Calculated properties

clean α-Al$_2$O$_3$(0001) surface, ordered monolayer of the carboxylic acid C12H24O2 (R-COOH → RCOO* + H*, R = undecyl, H* on a surface anion), 3.41 molecules/nm², 2 per cell
functional: r2SCAN+rVV10 on rev-vdW-DF2 geometries
remark: not checked against measurements
SAM formation energy per molecule vs the unfunctionalized surface and gas-phase precursor (negative if exothermic): -3.21 eV

bare (111)-oriented copper surface, ordered monolayer of the thiol C11H24S (R-SH → RS* + ½ H2, R = undecyl), 5.21 molecules/nm², 2 per cell
functional: optB88-vdW on rev-vdW-DF2 geometries
remark: not checked against measurements; without the metal adatoms that real thiolates bind
SAM formation energy per molecule vs the unfunctionalized surface and gas-phase precursor (negative if exothermic): -2.33 eV

unmodified HfO$_2$(-111) in the monoclinic phase, ordered monolayer of the thiol C11H24S (R-SH → RS* + H*, R = undecyl, H* on a surface anion), 2.29 molecules/nm², 1 per cell
functional: BEEF-vdW on rev-vdW-DF2 geometries
remark: not checked against measurements
SAM formation energy per molecule vs the unfunctionalized surface and gas-phase precursor (negative if exothermic): -1.77 eV

bare (110)-oriented molybdenum surface, ordered monolayer of the phosphonic acid C12H24F3O3P (R-PO(OH)2 → RPO3H* + ½ H2, R = 12,12,12-trifluorododecyl), 4.77 molecules/nm², 1 per cell
functional: optB88-vdW on rev-vdW-DF2 geometries
remark: not checked against measurements
SAM formation energy per molecule vs the unfunctionalized surface and gas-phase precursor (negative if exothermic): -4.35 eV